Computed values

formula; system; theory; remark; interfacial B–Ta contact density (B in the film, Ta in the electrode) [per nm²]; min. contact length (film B to electrode Ta) [Å]; average B–Ta contact length (B in the film, Ta in the electrode) [Å]
wurtzite Al0.86B0.14N(0001) capacitor with short-circuited Ta(111) electrodes; 8 cation planes thick, ordered alloy with zigzag chains of the rarer cation, bcc Ta strained to fit the film, single domain, at the interface that the polarization points toward; r2SCAN+rVV10; "not checked against measurements; an electrode reconstructed; an interface reacted"; 1.8; 2.67; 2.67